Task: estimate the r2SCAN with HSE06 band edges result for a tungsten dopant on an indium site in c-indium oxide (24d site (0.28, 0, 0.25)) (remark: further charges may be stable; Its formation energy is below zero at every Fermi level, so either the crystal takes up this defect in bulk, or a competing phase that would limit it isn't listed).
Answer: (+3/+2) CTL below the CBM 0.45 eV